Task: estimate the RPBE on r2SCAN geometries result for molybdenum in place of an tungsten atom in amorphous W<sub>4</sub>N (mean over sites) (remark: not checked against measurements; a learned potential made the glass; sites were chosen for an easy hop of the host's atom).
Answer: ΔE‡ for the hop into a neighboring W vacancy 0.60 eV